K2TeCl4I2 in I4/mmm
functional: RS-DDH
median optical transition energy E_med: 6.828 eV

Hf6Sb2As in P-62m, (10-10) surface, 6.5 Å film
functional: PET-OMat-S (machine-learned potential)
surface energy: 1.35 J m⁻²

Fe2Al3Si in Fd-3m, Ga substituting for Fe, 1 in 8
functional: PBEsol
ΔE_sub: 1.83 eV

GaGeMn in P4/nmm, no. 129, As replacing Ga (As_Ga), 1 in 8
functional: HSE06
mean density of states in a window of roughly ±0.4 eV centred on E_F: 0.323 states/eV per atom
spin polarization near E_F: -29.96 %
net spin magnetic moment per cell: 24.62 μB
maximum local spin moment: 3.398 μB